Compound	System	Theory	Remark	Stable charge with the Fermi level at the VBM of Si [e]	Stable charge with the Fermi level at the CBM of Si [e]
SiO2 layer on Si(110) (model no. 2)	Si dangling bond (backed by three Si, a centre of the Pb family) near the interface, in the silicon, 1.2 Å away from interface 1	DFT-r2SCAN	one site in one model; shallow levels aren't counted	0.00	-1